cubic RuZrSb in F-43m by DFT (r2SCAN) → bulk resistivity at room temperature 63 μΩ·cm
monoclinic nickel chromate in P2/c by r2SCAN+rVV10 → net magnetization 0.0 μB per atom
monoclinic SnGeO3 in C2/m by DFT (r2SCAN) → net magnetization 0.0 μB per atom
cubic Al2Ni in Fm-3m by DFT (PBEsol) → E_form -0.4 eV atom⁻¹
tetragonal PdTl2Cl4 in P4/mmm by r2SCAN+rVV10 → E_form -1.0 eV atom⁻¹
TlInI2 in Amm2 by HSE06+D3 → net magnetization 0.0 μB per atom
hexagonal ZnAuSr in P-6m2, wavelength: 633, thickness: 10 by PBEsol, for the best-conducting or the mean polarisation → lowest plasmon energy (best-conducting or mean polarization) 3.97 eV
rhombohedral Sr2Tl2O3 in R-3m by DFT (r2SCAN) → E_form -2.0 eV atom⁻¹